Computed values

| formula | symmetry | theory | remark | formation enthalpy [eV atom⁻¹] |
|---|---|---|---|---|
| Na3Ag3Sb2 | R-3m | r2SCAN | - | -0.33 |
| Mn2CoB2 | Cmmm | PBEsol | - | -0.38 |
| Rb2NaInBr4 | P2/m | r2SCAN | - | -1.69 |
| ordered ZnS0.2Se0.8 | R3m | SevenNet-l3i5+D3(BJ) (machine-learned potential) | - | -0.70 |
| CdPtSn | F-43m | WC | - | -0.34 |
| AgNb2B6 | P6/mmm | vdW-DF3-opt1 | doubtful: it includes the strain energy of another functional's geometry | -0.23 |
| ZnAt2 | P42/nmc | r2SCAN+D3(BJ) | - | -0.73 |
| CaScS2 | R-3m | PBEsol | - | -2.09 |